First-principles data

compound  system  theory  remark  intrinsic-atomic-orbital (IAO) charge of Ga (ground state) [e]
Al2O3/Al0.25Ga0.75N(0001) stack  Ga atom (bonded to 3 N at 2.02 to 2.04 Å and 1 Al at 2.61 Å; 1.5 Å from the defect's centre; 0.7 Å into the Al0.25Ga0.75N from the interface at the Ga face (0001) of Al0.25Ga0.75N) at an O vacancy (charge 0; 0.8 Å into the amorphous Al2O3 from the interface at the Ga face (0001) of Al0.25Ga0.75N) in a stack  HSE  one small model of the interface; the glass has partly ordered  0.48
SiO2 on the polar faces of GaN  Ga atom (bonded to 4 N at 1.90 to 1.93 Å; 1.9 Å from the defect's centre; 1.5 Å into the GaN from the interface at the N face (000-1) of GaN) at an N dangling bond (backed by three Ga) (charge 0; spin moment 1 μB; 1.0 Å into the GaN from the interface at the N face (000-1) of GaN) in a stack  HSE  one small model of the interface  0.87